At the HSE06 on r2SCAN geometries level, an O atom (neighbours Ga at 1.86 Å (which has 4 O), Ga at 1.89 Å (3 O), Zn at 1.98 Å (4 O); 3.09 Å from the defect) at an O vacancy holding one H (charge 0; as H on metal; the missing O was bonded to 3 Ga; nearest metals Ga at 1.8 Å, Ga at 2.1 Å, Ga at 2.3 Å, Zn at 2.8 Å and Ga at 3.1 Å) in amorphous In-Ga-Zn oxide (In:Ga:Zn = 1:4:1) (remark: a learned potential made the glass; this form is never the stable one in HSE06) shows a net s spin on the atom (in its PAW sphere) of 0.011 electrons and a net p spin on the atom (in its PAW sphere) of 0.043 electrons.

At the HSE06 on r2SCAN geometries level, an In atom (neighbours O at 2.13, 2.14, 2.15, 2.16 and 2.25 Å; nearest metal In at 3.18 Å; 4.89 Å from the defect) at an O vacancy with one H 2.7 Å away (charge 0; as H on metal; the missing O was bonded to 1 In, 1 Ga and 1 Zn; the metals nearest to the vacant site are In at 2.0 Å, Zn at 2.1 Å, Zn at 2.3 Å, Zn at 3.1 Å and In at 3.2 Å) in glassy InGaZnO4 (remark: a learned potential made the glass; the structure isn't a minimum in HSE06; it may ionize in a larger cell; this form is never the stable one in HSE06) shows a net s spin on the atom (in its PAW sphere) of 0.009 electrons, a net p spin on the atom (in its PAW sphere) of 0.003 electrons and a net d spin on the atom (in its PAW sphere) of 0.001 electrons.

According to DFT (r2SCAN), an O atom (neighbours Ga at 1.82 Å (which has 3 O), Zn at 1.92 Å (4 O), Zn at 1.96 Å (4 O); 3.21 Å from the defect) at an O vacancy holding one H (charge 0; as H on metal; the missing O was bonded to 1 Ga and 2 Zn; nearest metals Zn at 1.6 Å, Ga at 1.9 Å, Zn at 1.9 Å, Zn at 3.1 Å and Zn at 3.5 Å) in amorphous Ga-Zn oxide (Ga:Zn = 1:5) (remark: a learned potential made the glass; it may ionize in a larger cell; this form is never the stable one in HSE06) has a net s spin on the atom (in its PAW sphere) of 0.005 electrons and a net p spin on the atom (in its PAW sphere) of 0.064 electrons.

According to HSE06 on r2SCAN geometries, a Ga atom (neighbours O at 1.78, 1.80, 1.88 and 2.01 Å; nearest metal Ga at 2.80 Å; 2.1 Å from the defect) at an O vacancy (charge +1; the missing O was bonded to 3 Ga; nearest metals Ga at 2.1 Å, Ga at 2.5 Å, Ga at 2.6 Å, Zn at 2.7 Å and Ga at 3.5 Å) in amorphous In-Ga-Zn oxide (In:Ga:Zn = 1:3:2) (remark: a learned potential made the glass; this form is never the stable one in HSE06) has a net s spin on the atom (in its PAW sphere) of 0.005 electrons, a net p spin on the atom (in its PAW sphere) of 0.006 electrons and a net d spin on the atom (in its PAW sphere) of 0.001 electrons.

According to LAK on r2SCAN geometries, a Ga atom (neighbours O at 1.83, 1.84, 1.89 and 1.91 Å; nearest metal Zn at 3.09 Å; 4.34 Å from the defect) at an O vacancy with one H 2.1 Å away (charge 0; as H on metal; the missing O was bonded to 1 Ga and 3 Zn; the metals nearest to the vacant site are Ga at 1.7 Å, Zn at 2.1 Å, Zn at 2.4 Å, Zn at 2.4 Å and Zn at 3.3 Å) in amorphous Ga-Zn mixed oxide with a molar Ga-to-Zn ratio of 1:2 (remark: a learned potential made the glass; it may ionize in a larger cell; this form is never the stable one in HSE06) has a net s spin on the atom (in its PAW sphere) of 0.006 electrons, a net p spin on the atom (in its PAW sphere) of 0.004 electrons and a net d spin on the atom (in its PAW sphere) of 0.001 electrons.

According to DFT (r2SCAN), an O atom (neighbours Ga at 1.85 Å (which has 4 O), Ga at 1.95 Å (5 O), In at 2.13 Å (3 O); 2.87 Å from the defect) at an O vacancy (charge +1; the missing O was bonded to 1 In and 2 Ga; nearest metals In at 2.1 Å, Ga at 2.2 Å, Ga at 2.4 Å, Ga at 2.8 Å and Ga at 2.8 Å) in amorphous In-Ga mixed oxide with a molar In-to-Ga ratio of 1:5 (remark: a learned potential made the glass; this form is never the stable one in HSE06) has a net s spin on the atom (in its PAW sphere) of 0.013 electrons and a net p spin on the atom (in its PAW sphere) of 0.067 electrons.

According to LAK on r2SCAN geometries, an In atom (neighbours O at 2.07, 2.08, 2.09, 2.24, 2.25 and 2.41 Å; nearest metal Ga at 3.09 Å; 7.07 Å from the defect) at an O vacancy holding one H (charge 0; as H on metal; the missing O was bonded to 1 In and 2 Ga; nearest metals Ga at 1.7 Å, In at 2.2 Å, Ga at 2.4 Å, Ga at 3.4 Å and Ga at 3.8 Å) in a-In–Ga–Zn–O with cation ratio In:Ga:Zn = 2:3:1 (remark: a learned potential made the glass; this form is never the stable one in HSE06) has a net s spin on the atom (in its PAW sphere) of 0.002 electrons, a net p spin on the atom (in its PAW sphere) of 0.003 electrons and a net d spin on the atom (in its PAW sphere) of 0.002 electrons.

At the HSE06 on r2SCAN geometries level, an O atom (neighbours Zn at 1.96 Å (which has 4 O), Zn at 2.13 Å (4 O), In at 2.17 Å (5 O), In at 2.30 Å (4 O); 2.91 Å from the defect) at an O vacancy with one H 2.4 Å away (charge 0; as H on metal; the missing O was bonded to 2 In and 2 Zn; the metals nearest to the vacant site are In at 1.8 Å, In at 2.0 Å, In at 2.5 Å, Zn at 2.5 Å and Zn at 2.8 Å) in a-In–Ga–Zn–O with cation ratio In:Ga:Zn = 5:1:6 (remark: a learned potential made the glass; it may ionize in a larger cell; this form is never the stable one in HSE06) shows a net s spin on the atom (in its PAW sphere) of 0.008 electrons and a net p spin on the atom (in its PAW sphere) of 0.049 electrons.